Simulation summary

Calculations on Ag3CuI4 (P-43m) with PBE+D3 yield a hole effective mass (harmonic mean over directions) of 0.464 m_0, an isotropic shear modulus μ (Hill approximation) of 4.86 GPa, an E<sub>VRH</sub> of 13.89 GPa, a C<sub>11</sub> of 37.17 GPa, a C<sub>12</sub> of 31.16 GPa and a C<sub>44</sub> of 6.70 GPa.

With r2SCAN, we obtain for a sheet of PbS a hole effective mass (harmonic mean over directions) of 0.193 m_0.